Calculated properties

With SevenNet-0 (machine-learned potential), we obtain for cubic perovskite CsCaCl₃ (Pm-3m) an average volume per atom of 32.7 A^3/atom. Calculations on In₅N₃P₂ (R-3m) with PBEsol yield an average volume per atom of 15.5 A^3/atom. Calculations on KTlCu₂BrCl₃ (P1) with HSE06 yield an average volume per atom of 30.5 A^3/atom. With r2SCAN, we obtain for Ga₅P₃As₂ (C2) an average volume per atom of 21.2 A^3/atom. Calculations on MoTa₃ (Immm) (at 8 GPa) with r2SCAN yield an average volume per atom of 16.8 A^3/atom. With optB86b-vdW, we obtain for AgSc₂AsSe₂ (I-4m2) (+1% uniaxial strain along [100]) an average volume per atom of 27.5 A^3/atom. With PET-OMAD-S (machine-learned potential), we obtain for Ta₂Ru (I4/mmm) an average volume per atom of 16.2 A^3/atom. With N12, we obtain for RuCu₈ (I4/mmm) (at 6 GPa) an average volume per atom of 11.5 A^3/atom. Calculations on Cd₅SSeTe₃ (R3m) (-1.6% uniaxial strain along [0001]) with r2SCAN yield an average volume per atom of 31.7 A^3/atom. With MS1, we obtain for RbPBr6 (C2/m) (+3% biaxial strain in the (001) plane) an average volume per atom of 38.9 A^3/atom. With r2SCAN, we obtain for MgScAu2Si2 (P-6m2) an average volume per atom of 17.5 A^3/atom. With PET-MAD-S 1.6 (machine-learned potential), we obtain for Pb₂ZnSnS₄ (Pmm2) an average volume per atom of 24.2 A^3/atom. With PBEsol, we obtain for CaMgTl₂BrCl₅ (P1) (remark: doubtful: the cells may differ in a second way, such as a distortion that only some of them made, so their differences needn't come from the stated change) an average volume per atom of 26.6 A^3/atom. Calculations on infinite-layer SrCuO₂ with MS-PBEl yield an average volume per atom of 13.6 A^3/atom. Calculations on TiNb₂CN₂ (I4/mmm) with HSE06 yield an average volume per atom of 10.4 A^3/atom. With PBEsol, we obtain for Cr6AlGa2C3 (C2/m) an average volume per atom of 10.9 A^3/atom.